First-principles data

At the r²SCAN molecular dynamics level, the recoil ejection of SiF3 from the surface of H-passivated Si(111) (initially one H per top-layer Si) with HF added at a coverage of 2.6 nm⁻² (entire SiF3 fragment knocked perpendicularly away from the surface, initially held by 1 Si–Si bond with its Si atom 0.65 Å lower than the highest atom, lateral cell area 1.15 nm², 0 K) (remark: not checked against measurements) shows an estimated residual outward kinetic energy of SiF3 after escape, for a recoil energy of 5.535 eV of 0.46 eV and an estimated residual outward kinetic energy of SiF3 after escape, for a recoil energy of 6.066 eV of 1.39 eV.